Computed values

A neutral In-on-Ga antisite (site 1 of 4) in InGa4NAs4 (Cm) (30-atom cell, from the pure elements) was studied in GAM (remark: doubtful: it includes the strain energy of another functional's geometry), where its formation energy equals 1.1 eV. Within HSE, the neutral V_{As} defect (site 1 of 3) in AlIn5As3Sb3 (Pm) (24-atom supercell, referenced to the pure elements) (remark: doubtful: it includes the strain energy of another functional's geometry) is found to have a formation energy of 2.6 eV.